First-principles data

formula, symmetry, case, functional, remark, result
Sr2NiF6, P-3m1, -, mBJ, -, computed band gap 6.35 eV
HfAgZn(110) surface, I4mm, 10.8 Å thin film, r2SCAN+rVV10, -, computed band gap 0.00 eV
GaAl4BN6, P3, "O-for-N substitution (site 1 of 4), substitution level 1/18", DFT-HSE06, -, computed widest DOS gap near the Fermi level EF 3.761 eV; computed occupied-unoccupied gap 1.063 eV; total spin magnetic moment of the cell 1 μB; maximum spin magnetic moment on a single atom 0.221 μB
β-MoB2, R-3m, "Ga-for-Mo substitution, substitution level 1/8", DFT (LDA), -, density of electronic states g(E) within roughly 0.4 eV on either side of the Fermi level 0.244 states/eV per atom
ScZr7, Immm, -, DFT-PBEsol, -, θD^el 307.3 K
V4CuTe8, F-43m, -, PET-OMat-S (machine-learned potential), -, arithmetic mean of the Voigt and Reuss shear moduli 27.25 GPa; aggregate Young's modulus Y (VRH) 67.75 GPa; elastic modulus C11 82.29 GPa; elastic modulus C12 24.87 GPa; elastic modulus C44 26.31 GPa; Poisson's ratio (Voigt–Reuss–Hill average) 0.243
NiAlNO(101) surface, P4/nmm, 12.5 Å thin film, DFT (LDA), doubtful: it includes the strain energy of another functional's geometry, specific surface energy 0.93 J m⁻²
ScZrGa4(010) surface, Imm2, 9.8 Å thin film, DFT-PBEsol, -, electron work function 4.32 eV
TiMo5Pt2, P-4m2, "W-for-Ti substitution, substitution level 1/4", DFT-PBEsol, -, density of electronic states g(E) within roughly 0.4 eV on either side of the Fermi level 1.018 states/eV per atom
ScHfSn, P4/nmm, -, PET-OMat-S (machine-learned potential), -, lowest ω_opt(Γ) (< 0 if imaginary) 84.49 cm^-1
InGaF6(11-20) surface, R-3, 12.9 Å thin film, DFT-HSE06, -, specific surface energy 0.71 J m⁻²
Ag2HgGeTe4(100) surface, I-42m, 9.5 Å thin film, DFT-HSE06, -, computed Eg (direct) 0.769 eV